formula; symmetry; system; functional; remark; result
Zr3MoPd2Si3; Amm2; -; r2SCAN+D3(BJ); -; V/N 16.3 Å^3/atom
trigonal Ge3C; No. 164; -; GFN1-xTB (tight binding); -; lowest ω_opt(Γ) (< 0 if imaginary) 40.34 cm^-1
trigonal In3Fe2; No. 164; -; PET-OMat-S (machine-learned potential); without LO-TO splitting; maximum zone-center phonon frequency (no LO-TO splitting) 226 cm^-1
Sr2LaNbO6; I4/m; -; r²SCAN; -; "lowest ω_opt(Γ) (< 0 if imaginary) -127.5 cm^-1; direction-averaged optical dielectric constant 4.310; long-wavelength refractive index n_∞ averaged over polarisation directions 2.076; extraordinary minus ordinary refractive index 0.032"
thortveitite-type indium pyrosilicate; -; -0.8% uniaxial deformation along [010]; r²SCAN; -; computed VBM–CBM gap 3.66 eV
cubic SnAgCa2; No. 225; -; SevenNet-0 (machine-learned potential); -; ΔE_f -0.55 eV per atom
tetragonal Ni5GeAs; No. 123; -; LAK; -; computed VBM–CBM gap 0.00 eV
La3YPSbBi2; Pm; -; HSE06; -; ΔE_f -1.41 eV per atom